Calculated properties

HfF4(100) surface, reaction HfBr3* + F* + SiBr4(g) → HfBr4* + SiFBr3(g) at a top Hf atom (originally bonded to 6 F), 1.52 nm² surface cell by RPBE//r2SCAN+rVV10 (remark: not checked against measurements; a state may be metastable) => reaction energy of ligand uptake -0.45 eV
α-Al2O3, C_Al–N_O pair, charge -1, spin 1/2, about C1 symmetry, nucleus: Al with 5 O at 1.76 to 2.08 Å and 1 N at 1.99 Å, 2.96 Å from the atom with the most spin by r2SCAN on HSE06 geometries (remark: this charge is never the stable one) => e²qQ/h of ²⁷Al -4.82 MHz, atomic spin population (Voronoi partitioning) 0.022 electrons
alpha-cristobalite SiO2 (101) with NH2 sites at an areal density of 4.9 per nm², reaction N-H* + AlCl3 → N-AlCl2* + HCl (first ligand exchange), 1.63 nm² surface cell by transition-state theory on HSE06-D3(BJ)//r2SCAN+rVV10 (remark: r2SCAN+rVV10 missed its lab check on barriers; a higher saddle may lie on the way; the products lie above the transition state; the surface is metastable, as it has a lower form) => log10 of the surface reaction rate constant in s⁻¹, starting from the adsorbed state, at 100 °C -2.9, log10 of the surface reaction rate constant in s⁻¹, starting from the adsorbed state, at 200 °C 0.2, log10 of the surface reaction rate constant in s⁻¹, starting from the adsorbed state, at 300 °C 2.2, log10 of the surface reaction rate constant in s⁻¹, starting from the adsorbed state, at 400 °C 3.6
O-vacancy defect in an a-Ga-Zn-O film composition of Ga:Zn = 5:1 (atomic), N = 174 atoms, sample 2 by HSE06 hybrid DFT (remark: a learned potential made the glass; not checked against measurements; the RPA puts such levels lower in energy) => EC − ε(+2/0) with each charge state at its lowest-energy site 0.28 eV
a single Ni adatom on Si(100)-(2×1), with one Cl on each dimer atom by r2SCAN+rVV10 (remark: this method missed its lab check on metal adatoms; it lies within the top layers, so is no ordinary adatom) => adsorption energy relative to the free atom (negative = bound) -4.190 eV
orthorhombic HfO2 (No. 29), point defect Ta_Hf, net magnetization 2 μB (q = -1), 1 μB (q = -2) by r2SCAN meta-GGA (remark: one charge is never the lowest (negative U); this method missed its lab check) => transition level ε(-/2-) measured from the VBM 4.56 eV, transition level ε(-/2-) measured down from the CBM 0.37 eV
isolated system of one neutral aluminum atom and one neutral mercury atom, spin treatment: unrestricted, state: lowest found by scalar-relativistic ωB97M-V (remark: unlike r2SCAN's) => net number of unpaired electrons at 1.2 Å 1
2H-MoTe2 (No. 194), point defect B_Te by r2SCAN+rVV10 with HSE06 band edges (remark: such peaks were too low in GaN) => photoluminescence peak energy for radiative recombination of a conduction-band electron with the defect in charge state 0 0.64 eV
reconstructed bare β-Si3N4(0001) after substitution of Cl for N (1.3 N sites per nm², 3 Cl per site), removal of one surface atom as SiCl4(g), 1.50 nm² surface cell by RPBE//r2SCAN+rVV10 (remark: not checked against measurements; a rebuilt layer, which a real surface needn't reach; an upper bound) => energy of removal at the most favourable site found, using surface ligands where any are needed 7.80 eV
hydrogen interstitial near the interface between monoclinic HfO2(001) and amorphous SiO2, 4.4 Å from interface 2 in a-SiO2, bonded to 1 O for q = +1 and to 1 Si for q = -1 by HSE06 hybrid DFT (remark: one site in one model; this method missed its lab check) => isotropic HFCC (1H) of the atom with the largest spin population, charge state 0 1469.6 MHz
dissociative electron capture by gaseous IrO2F2 to give IrOF2 + O⁻ by B2GP-PLYP-D3(BJ)//ωB97X-D3(BJ) (remark: not checked against measurements; spin-contaminated) => Eth (thermochemical, 0 K) 1.74 eV
amorphous InGaZnO4 cooled from the melt at 270 K/ps, O atom (bonded to 2 In and 1 Ga; 3.90 Å from the defect) at an O vacancy (charge 0; the missing O was bonded to 2 In, 1 Ga and 1 Zn; nearest metals Zn at 1.8 Å, In at 1.9 Å, In at 2.7 Å, Ga at 3.3 Å and Ga at 3.5 Å) by HSE06 on r2SCAN geometries (remark: such values missed their lab check; a learned potential made the glass; includes a lasting rearrangement of the glass) => ¹⁷O C_Q 4.30 MHz
In at the coincidence interface of Cu(111) with Ru(0001), one solute atom per 0.72 nm², matched at 13:12 surface cells, rotated by 16.1°, Ru strained by -2.7% and -2.7% by RPBE (remark: the same calculation in r2SCAN missed its lab check; an idealized interface, with no sites tried inside the Ru; the conductor would break within itself first) => change in Griffith work of interfacial separation per solute atom (Rice-Wang, negative if embrittling), solute on the copper fracture surface -0.67 eV
the reaction CH2C(CH)O* → CH2CO* + CH* on Ni(111) by harmonic transition-state theory on rev-vdW-DF2 (remark: this method missed its lab check on barriers) => log₁₀ of the forward rate constant kf (s⁻¹) at 200 °C 8.0, log₁₀ of the forward rate constant kf (s⁻¹) at 300 °C 9.0, log₁₀ of the forward rate constant kf (s⁻¹) at 400 °C 9.7, log10 of the backward rate constant in site⁻¹ s⁻¹ at 300 °C and unit coverages 6.3
bromellite (BeO), point defect Si_Be, net charge +2 e by r2SCAN meta-GGA => Si off-centering distance d_off 0.02 Å
ZrCl4 adsorbed on the clean Si-Co-Si-terminated CoSi2(111) surface, associative (non-dissociative) adsorption at 0.91 nm⁻² by r2SCAN+rVV10 (remark: at best metastable, as a reacted form is lower in r2SCAN+rVV10) => Q_Bader(adsorbate), net -0.42 e, change in work function on adsorption (ΔΦ) 0.11 eV
Cl at the Σ5 (001) twist grain boundary in fcc Cu, 1.56 solute atoms per nm² by r2SCAN meta-GGA (remark: this method missed its lab check) => ΔE_seg of the lowest-energy segregation site vs. the most stable bulk Cu site (negative = favourable) -0.90 eV
single-layer WSe2 with an amorphous HfO2 overlayer, O atom (bonded to 2 Hf at 1.93 to 1.99 Å with an angle of 109°; 0.0 Å from the defect's centre; 1.5 Å into the amorphous HfO2 from the interface) at an O dangling bond (backed by two Hf) (charge -1; 1.5 Å into the amorphous HfO2 from the interface) in a stack by r2SCAN ΔSCF on HSE06+D3(BJ) geometries (remark: atoms' shifts narrowly missed their lab check; one small model of the interface) => O 1s BE shift (reference: mean peak position inside the amorphous HfO2, defect absent) -1.19 eV
bulk orthorhombic Pca2_1 Hf0.5Zr0.5O2, ordered alloy, at -2% biaxial strain in its (001) plane by HSE06 on r2SCAN+rVV10 geometries (remark: not checked against measurements) => calculated energy gap 5.76 eV
Y-doped wurtzite AlN with Y on 50% of cation sites, zero external stress, single Al24Y24N48 SQS cell, lowest-lying free (unconstrained) switching path found, 48-f.u. cell by HSE06 on r2SCAN+rVV10 geometries (remark: not checked against measurements) => energy barrier to polarisation reversal, ΔEb 27.4 meV per formula unit
gas-phase reaction AlH2(OiPr) → AlH2(OH) + propene by PBE0-D3(BJ) (remark: not checked against measurements) => one-step enthalpy of the transition state relative to the reactants at 298 K 253.6 kJ mol⁻¹, activation entropy ΔS‡ at T = 298 K and p = 1 bar for a single step 11 J/(mol K)
the gas-phase dissociative electron attachment e⁻ + InH2 → InH + H⁻ by B2GP-PLYP-D3(BJ)//ωB97X-D3(BJ) (remark: not checked against measurements) => Eth (thermochemical, 0 K) 0.80 eV
4H-SiC, B_C–B_C pair, 4H polytype, charge +1, spin 1/2, on the quasi-cubic site of C and the quasi-cubic site of C, about C1 symmetry, nucleus: Si with 3 C at 1.88 to 1.89 Å and 1 B at 1.97 Å, 1.97 Å from the atom with the most spin by DD-PBE0 on HSE06 geometries (remark: probably depends on the cell's size; the isotropic part lacks core polarization) => ²⁹Si Fermi contact term 11.5 MHz, anisotropic ²⁹Si hyperfine constant b (A∥ = a + 2b) -5.87 MHz
O-adsorbed Ru(0001) (θ = 5.3 O/nm², initially adsorbate-free surface), removal of one surface atom as RuO3(g), 0.76 nm² surface cell by r2SCAN+rVV10 (remark: not checked against measurements; an upper bound) => energy of removal at the most favourable site found, using surface ligands where any are needed 9.84 eV